DFT results

HSE06 gives Tc on C's site in C (space group Fd-3m) (net spin 1 μB at charge 0 and 0 μB at charge -1) (remark: such energies were too low in their lab check) a vertical emission energy for recombination of a conduction band electron with the defect in charge state 0 of 2.29 eV, a vertical excitation energy from the defect level to the CBM, initial charge state -1 of 2.35 eV, a vertical transition energy for radiative hole capture, initial charge state -1 of 2.94 eV and an optical ionization energy (vertical) for hole detrapping from charge 0 of 3.01 eV.
HISS predicts that F on O's site next to a vacancy of O in alpha-Al2O3 (space group R-3c) (net spin 1 μB at charge +2 and 0 μB at charge +1) (remark: the pair isn't bound at some charges; such values missed their lab check) has a vertical emission energy for recombination of a conduction band electron with the defect in charge state +2 of 3.36 eV, a vertical excitation energy from the defect level to the CBM, initial charge state +1 of 6.86 eV, a vertical transition energy for radiative hole capture, initial charge state +1 of 2.59 eV and an optical ionization energy (vertical) for hole detrapping from charge +2 of 6.09 eV.
HSE06 gives C on O's site next to a vacancy of O in monoclinic HfO2 (space group P21/c) (on the O site with 4 Hf neighbours at a mean 2.20 Å and the O site with 3 Hf neighbours at a mean 2.08 Å, net spin 0 μB at charge 0 and 1 μB at charge -1) (remark: such energies were too low in their lab check) a vertical emission energy for recombination of a conduction band electron with the defect in charge state 0 of 0.15 eV and a vertical excitation energy from the defect level to the CBM, initial charge state -1 of 2.26 eV.
HSE06 predicts that Se on As's site next to a vacancy of As in zinc-blende GaAs (space group F-43m) (net spin 0 μB at charge +2 and 1 μB at charge +1) (remark: one charge is never the lowest (negative U); the pair isn't bound at some charges; such energies were too low in their lab check) has a vertical emission energy for recombination of a conduction band electron with the defect in charge state +2 of 0.23 eV, a vertical excitation energy from the defect level to the CBM, initial charge state +1 of 1.33 eV and an optical ionization energy (vertical) for hole detrapping from charge +2 of 1.12 eV.